{"compound": "orthorhombic ordered Mg0.5Zn0.5S", "space_group": "Pmc21", "method": "GGA-PBE", "atomic volume [Å³ per atom]": 21.6}
{"compound": "cubic Al2CoIr", "space_group": "Fm-3m", "system": "(110) face, thickness t = 16.5 Å", "method": "GGA-PBEsol", "average nearest-neighbour interatomic distance [Å]": 2.486, "distance between the top and bottom atomic planes of the slab [Å]": 14.68, "shortest interatomic distance [Å]": 2.412}
{"compound": "rhombohedral Ga2CS", "space_group": "R3m", "system": "neutral interstitial H atom, 28-atom cell, μi = μi(pure element)", "method": "MACE-MPA-0 (machine-learned potential)", "defect formation enthalpy ΔHf [eV]": -0.16}
{"compound": "orthorhombic WTiSi4", "space_group": "F222", "method": "LAK", "electronic density of states near the Fermi level (within about 0.4 eV) [states/eV per atom]": 0.283}
{"compound": "monoclinic AlGaInN3", "space_group": "Cm", "system": "(010) face, thickness t = 14.7 Å", "method": "r²SCAN+rVV10", "remark": "doubtful: it includes the strain energy of another functional's geometry", "E_surf [J m-2]": 1.98}
{"compound": "trigonal In2NP", "space_group": "P3m1", "system": "(11-20) face, thickness t = 7.8 Å", "method": "HSE06 hybrid DFT", "CBM depth below vacuum [eV]": 4.44}
{"compound": "WTe2", "system": "sheet", "method": "GGA-PBEsol", "ionization potential (IP) [eV]": 4.76}
{"compound": "orthorhombic strontium hafnate", "space_group": "Pnma", "system": "(100) face, thickness t = 11.5 Å", "method": "GGA-PBEsol", "E_surf [J m-2]": 1.39}